First-principles data

| crystal | symmetry | case | functional | remark | result |
|---|---|---|---|---|---|
| amorphous oxide of In and Zn in the atomic ratio 1:2 | - | O atom (neighbours Zn at 1.92 Å (which has 4 O), In at 2.08 Å (5 O), Zn at 2.14 Å (4 O), In at 2.20 Å (6 O)), quenched, defect-free, sample ID 2, 1 eV broadening applied, energy calibrant: measured ZnO peak | r2SCAN with half a core hole | not checked against measurements; a learned potential made the glass | maximum cross-section σ_max of the 1st of 4 O K-edge absorption peaks 1.00 Mb; O K-edge XANES peak height (absolute cross section, 2nd of 4 peaks) 0.94 Mb; oxygen K-edge X-ray absorption cross section at peak 3 of 4 0.84 Mb; photoabsorption cross-section σ at O K-edge peak 4 of 4 0.71 Mb |
| bare GeO2(110) in the rutile structure | - | ordered monolayer of the carboxylic acid C19H38O2 (R-COOH → RCOO* + H*, R = octadecyl, H* on a surface anion), molecular coverage 3.74 nm⁻², 2 per periodic cell | rev-vdW-DF2 | this kind of calculation missed its lab check; sensitive to the slab's thickness; such tilts were far too large | average cant angle of the tails, measured from the surface normal 48.5 ° |
| the aqueous equilibrium [Pb(C4H5O6)(H2O)3]⁺ ⇌ [Pb(C4H4O6)(H2O)2] + H2O + H⁺ | - | ligand, in any protonation state: L-tartrate | r2SCAN-D4/SMD//B3LYP-D4 with 12 explicit outer waters | the same calculation in ωB97M-V/SMD missed its lab check; the method's mean absolute error on like measurements is 2.6 log units | acid ionization constant (pK_a) at 25 °C -2.6 |
| carbon on the oxygen site near the interface of a-SiO2 on a-InGaZnO4 | - | 5.4 Å deep in a-InGaZnO4, measured from interface 1 | TASK | one site in one model; a metastable level in HSE06; the glass itself may hold the carrier; includes a wider rearrangement of the stack; an unsure charge correction; its depth differs with its charge; the same calculation in HSE06 missed its lab check | thermodynamic charge-state transition energy (+4/+3) measured from the valence band top of amorphous InGaZnO4 2.44 eV |
| polar orthorhombic (Pca21) ZrO2 with Lu on 6.25% of the cation sites and compensating vacancies on 1.56% of the O sites | - | (001) film at 0% biaxial strain, one quasi-random Zr30Lu2O63 cell, uniform polarization reversal with the polar and spacer layers swapping roles | HSE06 on r2SCAN+rVV10 geometries | not checked against measurements | ΔEsw (switching barrier) 33.8 meV per formula unit |
| the first intermediate in the aqueous cleavage of the Si-N bond of SiF3-NHSi(OH)3 (a cluster model of silicon nitride) by acid hydrolysis with H3O⁺ | - | 3 further explicit waters, etchant at 1 mol/L, associative path; at this point: adduct | B3LYP-D4/C-PCM | - | Si–N_LG distance (LG: leaving group) 1.708 Å; new Si–O bond length 1.932 Å; bond angle between the newly attached and departing groups 89 ° |
| interstitial Re in amorphous Ta36Si14N50 | - | seeded in the largest open-volume sites and relaxed, site-averaged | RPBE on r2SCAN geometries | not checked against measurements; a learned potential made the glass; the glass settled further at some sites; an estimate, as the glass settled further at some sites | E_sol vs. bulk Re 1.18 eV |
| aqueous-phase scission of the aluminum–oxygen bond in AlCl2(H2O)-OAl(OH)2(H2O) (a molecular model for Al2O3) by H2O2 (whose oxygen–oxygen bond stays intact) | - | extra explicit H2O: 3, etchant: 1 mol/L, path: alternative to lowest found, mechanism: metal binds incoming group first | r2SCAN-D4/SMD//B3LYP-D4 | this method missed its lab check; the metal has fewer neighbors than in many solids, so may react far more easily than its film; the metal may hold too few waters; ωB97M-V's barriers on metals are below measured ones; forms with a further bridge, which can be much lower, were left out | free energy of activation ΔG_act (25 °C, max. rise from reactants or any prior minimum) 52.1 kJ mol⁻¹ |
| amorphous In-Ga oxide (In:Ga = 1:2) | - | In atom (bonded to 5 O at 2.06 to 2.46 Å), defect-free, quenched sample 5 | HSE06 on r2SCAN geometries | such values missed their lab check, which had only other elements; a learned potential made the glass | C_Q(¹¹⁵In) -92 MHz |
| zinc-blende ZnTe | - | Al–P complex (Al_Zn–P_Te), charge 0, C3v symmetry, local vibrational mode: the 3rd highest of 6 found about its light atoms, 2-fold degenerate | RPBE at r2SCAN's lattice | the defect has a further local mode, which wasn't calculated; further local modes may be missing | harmonic mode frequency ω (64-site supercell, Brillouin zone sampled at one point) 279 cm⁻¹ |
| rhombohedral lanthanum aluminate | R-3c, no. 167 | Mg–N complex (Mg_Al–N_O), charge +4, C1 symmetry, local vibrational mode: the 4th highest of 4 found about its light atoms, mostly of atoms other than the defect's N and Mg | DFT (r2SCAN) | its lab check passed, but had no case like this; may lie within the host's longitudinal optical band | ²⁴Mg → ²⁶Mg isotope shift of the harmonic frequency (defect Mg atom substituted) -1.5 cm⁻¹ |
| amorphous oxide of In and Ga in the atomic ratio 1:1 | - | O atom (bonded to 2 In and 1 Ga; 3.34 Å from the defect) at an O vacancy with one H 3.7 Å away (charge -1; as H on metal; the missing O was bonded to 1 In and 2 Ga; the metals nearest to the vacant site are In at 1.5 Å, In at 2.0 Å, In at 2.4 Å, In at 3.3 Å and Ga at 3.3 Å) | LAK on r2SCAN geometries | such values missed their lab check; a learned potential made the glass; it may ionize in a larger cell; metals trap two of the electrons, and in HSE06 such forms are almost never as stable as charge +1 | ¹⁷O C_Q 4.74 MHz |